Q: What does RPBE//r2SCAN+rVV10 give for the reaction O-H* + O-Mn(iPr-amd)* → (O)2Mn* + HiPr-amd (later ligand exchange; following O-H* + Mn(iPr-amd)2 → O-Mn(iPr-amd)* + HiPr-amd; the grafted Mn is bonded to one O and one OH of the surface; iPr-amd = N,N'-diisopropylacetamidinato) on amorphous SiO2 with 4.1 OH per nm² (1.45 nm² cell) (remark: r2SCAN+rVV10 missed its lab check on barriers; a second program differs on some of this step's energies; one patch of a glass that a learned potential made)?
A: The barrier height is 0.10 eV, the barrier for the back reaction of the adsorbed products is 0.51 eV and the overall barrier height, largest energy difference between any state and a later, higher one, counting desorption is 0.34 eV.